BiPd2Ca2 in Immm was studied in r²SCAN (remark: metallic, and in good metals electrons carry most of the heat), where its Pugh's ratio B/G equals 3.14, its longitudinal acoustic velocity equals 3.65 km/s, its vt equals 1.73 km/s, its average sound speed v_avg equals 1.94 km/s, its ΘD equals 202 K and its minimum lattice thermal conductivity κ_min equals 0.48 W m⁻¹ K⁻¹.